Crystal; Symmetry; Theory; Result
CaZnAsF; P4/nmm; r²SCAN; computed energy gap 1.5 eV
NaAg₃Cl₃Br; P4/mmm; GGA-PBEsol; "direction-averaged hole mass mh (harmonic mean) 0.528 m₀; modulus of rigidity (Hill average) 10.94 GPa; Young's modulus E in the Hill approximation 30.44 GPa; frequency of the highest optical mode at Γ in the computed cell 213.0 cm⁻¹; E_mix (ref. Na₄Cl₃Br and Ag₄Cl₃Br, both Pm-3m) 3.506 meV atom⁻¹; VRH Poisson's ratio 0.391"